First-principles data

With PBEsol, we obtain for rhombohedral MoLa6O12 (R-3) a bulk modulus B of 132 GPa.
With PBEsol, we obtain for Pt2NiSi4 (R-3m) a bulk modulus B of 177 GPa.
Calculations on monoclinic In3Rh7 (C2/m) with PET-OMat-S (machine-learned potential) yield a bulk modulus B of 173 GPa.
Calculations on orthorhombic Pt4Ni4Ru4Ti3Ta (Immm) with MACE-MPA-0 (machine-learned potential) yield a bulk modulus B of 230 GPa.
Calculations on tetragonal Rh2TiSi (I4/mmm) with PBEsol yield a bulk modulus B of 240 GPa.
Calculations on orthorhombic Ir4MnCrTi6 (Amm2) with PET-OMat-S (machine-learned potential) yield a bulk modulus B of 206 GPa.
With PBEsol, we obtain for Hf6GaBi2 (P-62m) a bulk modulus B of 117 GPa.
Calculations on monoclinic Y3LaO6 (Cm) with PET-MAD-S 1.6 (machine-learned potential) yield a bulk modulus B of 113 GPa.
With PET-OMAD-S (machine-learned potential), we obtain for SbIn3S6 (P21/m) a bulk modulus B of 29 GPa.
With Stillinger-Weber (force field), we obtain for monoclinic Hg6Cd4Se4Te5S (Pm) a bulk modulus B of 47 GPa.